Computed values

GGA-PBEsol run on LaAg4Ba (space group F-43m) finished: electronic DOS in a window of about ±0.2 eV centered on the Fermi energy = 0.938 states/eV per atom, G_Hill = 11.80 GPa, isotropic Young's modulus in the Voigt–Reuss–Hill (VRH) scheme = 33.25 GPa, C11 = 81.20 GPa, C12 = 50.58 GPa, C44 = 9.91 GPa
rev-vdW-DF2 run on Ti2YN3 (space group I4/mmm), lattice parameters set to YZr2N3 values finished: electronic DOS in a window of about ±0.2 eV centered on the Fermi energy = 0.478 states/eV per atom
LDA run on Mo3Ti3Ge2Si (space group P-62m) finished: electronic DOS in a window of about ±0.2 eV centered on the Fermi energy = 0.816 states/eV per atom
r2SCAN-L run on BiIn (space group P4/nmm) finished: electronic DOS in a window of about ±0.2 eV centered on the Fermi energy = 0.306 states/eV per atom, average band velocity magnitude at E_F = 6.248 10⁵ m/s
LDA run on RuNbTa2 (space group P4/mmm), -0.75% equibiaxial strain in (100) finished: electronic DOS in a window of about ±0.2 eV centered on the Fermi energy = 0.507 states/eV per atom, average band velocity magnitude at E_F = 5.689 10⁵ m/s, total energy per atom referenced to zero strain = 2.065 meV/atom, average in-plane stress (σ_xx + σ_yy)/2 (tensile > 0) = -2.766 GPa
r²SCAN run on AlPt4Ba (space group F-43m) finished: electronic DOS in a window of about ±0.2 eV centered on the Fermi energy = 0.309 states/eV per atom
r²SCAN run on W3Rh5 (space group Amm2) finished: electronic DOS in a window of about ±0.2 eV centered on the Fermi energy = 0.769 states/eV per atom
HISS run on TiF (space group R-3m), at 6 GPa finished: electronic DOS in a window of about ±0.2 eV centered on the Fermi energy = 0.224 states/eV per atom, average band velocity magnitude at E_F = 1.527 10⁵ m/s
r2SCAN+rVV10 run on NbRh2Al (space group P4/mmm), on the lattice of MoRh2Al finished: electronic DOS in a window of about ±0.2 eV centered on the Fermi energy = 0.486 states/eV per atom, average band velocity magnitude at E_F = 6.298 10⁵ m/s, unscreened plasma energy averaged over polarisation directions = 6.680 eV, intraband plasma energy for polarisation parallel to the basal plane = 6.594 eV, ω_p ∥ c = 6.850 eV, direction-averaged ρλ = 8.111 10⁻¹⁶ Ω m²
r²SCAN run on Sn5GeSi3C (space group Cm), at 1 GPa finished: electronic DOS in a window of about ±0.2 eV centered on the Fermi energy = 0.047 states/eV per atom
vdW-DF-C09 run on Cu2TaMg (space group Pmmm) finished: electronic DOS in a window of about ±0.2 eV centered on the Fermi energy = 0.594 states/eV per atom, average band velocity magnitude at E_F = 5.665 10⁵ m/s
optB88-vdW run on RhTa5 (space group Cmmm) finished: electronic DOS in a window of about ±0.2 eV centered on the Fermi energy = 0.780 states/eV per atom
LAK run on Cu4ScMg (space group F-43m), -2% [111] uniaxial strain finished: electronic DOS in a window of about ±0.2 eV centered on the Fermi energy = 0.482 states/eV per atom
HSE run on InPt2Sc (space group I-4m2) finished: electronic DOS in a window of about ±0.2 eV centered on the Fermi energy = 0.251 states/eV per atom, average band velocity magnitude at E_F = 8.541 10⁵ m/s
vdW-DF-cx run on L12 TaCo3 (space group Pm-3m), +1.5% biaxial strain in the (001) plane finished: electronic DOS in a window of about ±0.2 eV centered on the Fermi energy = 1.012 states/eV per atom, average band velocity magnitude at E_F = 2.472 10⁵ m/s, total energy per atom referenced to zero strain = 6.359 meV/atom, average in-plane stress (σ_xx + σ_yy)/2 (tensile > 0) = 5.743 GPa
HSE run on Al2Fe7 (space group P-3m1), +2.4% equibiaxial strain in (0001) finished: electronic DOS in a window of about ±0.2 eV centered on the Fermi energy = 0.352 states/eV per atom, spin polarization near E_F = -31.99 %, maximum atom-resolved spin moment = 3.099 μ_B, total energy per atom referenced to zero strain = 15.27 meV/atom, average in-plane stress (σ_xx + σ_yy)/2 (tensile > 0) = 7.598 GPa
LDA run on B2 MgRh (remark: doubtful: the average over energy may be far from the value at the Fermi level itself, and can even change the other way) finished: electronic DOS in a window of about ±0.2 eV centered on the Fermi energy = 0.676 states/eV per atom
WC+SOC run on Cr3Si-type RhNb3 finished: electronic DOS in a window of about ±0.2 eV centered on the Fermi energy = 0.790 states/eV per atom
r2SCAN+D3(BJ)-ATM run on Ru2LaGeP (space group I4mm), +1% equibiaxial strain in (001) finished: electronic DOS in a window of about ±0.2 eV centered on the Fermi energy = 0.405 states/eV per atom, total energy per atom referenced to zero strain = 3.363 meV/atom, average in-plane stress (σ_xx + σ_yy)/2 (tensile > 0) = 3.072 GPa
optB88-vdW run on ZrTi2TaN4 (space group R3m) finished: electronic DOS in a window of about ±0.2 eV centered on the Fermi energy = 0.410 states/eV per atom
HSE run on SnNbHf2 (space group P4/mmm) finished: electronic DOS in a window of about ±0.2 eV centered on the Fermi energy = 0.444 states/eV per atom, average band velocity magnitude at E_F = 5.334 10⁵ m/s, G_Hill = 59.19 GPa, isotropic Young's modulus in the Voigt–Reuss–Hill (VRH) scheme = 154.1 GPa, C11 = 177.3 GPa, C12 = 124.3 GPa
BEEF-vdW run on Cd3Pt2Sr (space group P6/mmm) finished: electronic DOS in a window of about ±0.2 eV centered on the Fermi energy = 0.410 states/eV per atom, G_Hill = 26.47 GPa, isotropic Young's modulus in the Voigt–Reuss–Hill (VRH) scheme = 70.12 GPa, C11 = 85.04 GPa, C12 = 41.31 GPa, C13 = 59.76 GPa
HSE run on Au2TaMg (space group P4/mmm), lattice parameters set to MgTaIr2 values finished: electronic DOS in a window of about ±0.2 eV centered on the Fermi energy = 0.467 states/eV per atom, average band velocity magnitude at E_F = 7.468 10⁵ m/s
HSE run on Co8N (space group Fm-3m), shear strain of +1.5% between the [001] and [110] directions (remark: doubtful: the cells may be in different spin or electronic states, so their differences needn't come from the stated change) finished: electronic DOS in a window of about ±0.2 eV centered on the Fermi energy = 0.152 states/eV per atom, spin polarization near E_F = 11.81 %, maximum atom-resolved spin moment = 2.026 μ_B, total energy per atom referenced to zero strain = -62.05 meV/atom, tangential stress = 4.340 GPa
LDA run on MoAs2 (space group C2/m) finished: electronic DOS in a window of about ±0.2 eV centered on the Fermi energy = 0.376 states/eV per atom
r²SCAN run on InCu2Rh (space group P4/mmm), +1.2% [001] uniaxial strain finished: electronic DOS in a window of about ±0.2 eV centered on the Fermi energy = 0.224 states/eV per atom, average band velocity magnitude at E_F = 7.181 10⁵ m/s, total energy per atom referenced to zero strain = 0.879 meV/atom, uniaxial tensile stress (negative in compression) = 1.605 GPa
GGA-PBEsol run on Ca2AuCuP2 (space group P-6m2), +0.5% biaxial strain in the (10-10) plane finished: electronic DOS in a window of about ±0.2 eV centered on the Fermi energy = 0.230 states/eV per atom, total energy per atom referenced to zero strain = 0.458 meV/atom, average in-plane stress (σ_xx + σ_yy)/2 (tensile > 0) = 0.684 GPa
WC run on TaW2B6 (space group R-3m), -1.5% uniaxial strain along [11-20] finished: electronic DOS in a window of about ±0.2 eV centered on the Fermi energy = 0.305 states/eV per atom
r²SCAN run on GaCu2Zr (space group Fm-3m), -2.25% [111] uniaxial strain finished: electronic DOS in a window of about ±0.2 eV centered on the Fermi energy = 0.282 states/eV per atom, average band velocity magnitude at E_F = 7.824 10⁵ m/s, total energy per atom referenced to zero strain = 4.194 meV/atom, uniaxial tensile stress (negative in compression) = -4.394 GPa
HSE12s run on Ag3CdPt6 (space group Pm), +0.75% equibiaxial strain in (010) finished: electronic DOS in a window of about ±0.2 eV centered on the Fermi energy = 0.415 states/eV per atom, total energy per atom referenced to zero strain = 1.705 meV/atom, average in-plane stress (σ_xx + σ_yy)/2 (tensile > 0) = 2.408 GPa
GGA-PBEsol run on ordered Hf0.5Ti1.5GaN (space group P3m1), lattice parameters set to HfV3Ga2N2 values finished: electronic DOS in a window of about ±0.2 eV centered on the Fermi energy = 0.333 states/eV per atom
r2SCAN+rVV10 run on Zn2Ni3Cr (space group P4/mmm) finished: electronic DOS in a window of about ±0.2 eV centered on the Fermi energy = 0.650 states/eV per atom